{"formula": "Br3Ca2Cl4Cs4I", "sg": "Amm2", "xc": "PBEsol", "remark": "doubtful", "hole effective mass mh* harmonically averaged over directions [m0]": 1.586}
{"formula": "CdF6MnPb", "sg": "P312", "xc": "PBEsol", "hole effective mass mh* harmonically averaged over directions [m0]": 3.447, "largest atomic spin magnetic moment [μB]": 4.530, "magnetocrystalline anisotropy per atom (positive favours an easy axis over an easy plane) [meV atom⁻¹]": -0.017, "MCA energy density (+ easy axis, − easy plane) [MJ/m³]": -0.173, "μ_orb of the most magnetic element [μB]": 0.002}
{"formula": "B2 strontium monoxide", "case": "external pressure of 20 GPa", "xc": "PBEsol", "hole effective mass mh* harmonically averaged over directions [m0]": 0.730}
{"formula": "Ga2Te2S3", "sg": "C2/m", "xc": "r2SCAN+D3(BJ)", "remark": "doubtful", "hole effective mass mh* harmonically averaged over directions [m0]": 0.229}